Calculated properties

compound & case & functional & remark & mean energy of the lowest Sb p level in the conduction band (above the valence band edge) [eV] & bottom of the lowest Sb p level in the conduction band (above the valence band edge) [eV] & top of the lowest Sb p level in the conduction band (above the valence band edge) [eV] & filling of the lowest Sb p level in the conduction band [%] & share on Sb of the lowest Sb p level in the conduction band [%] \\
\hline
Sb-doped ZnO (P63mc, 2.78% of Zn sites substituted, 1.2×10²¹ cm⁻³) & periodic impurity array (q = 0), undoped r2SCAN latt. params., site sym. 3m, w/o SOC & HSE06 on r2SCAN geometries & not checked against measurements; another form is close in energy, and other methods may prefer it & 4.68 & 4.68 & 4.68 & 0.0 & 40 \\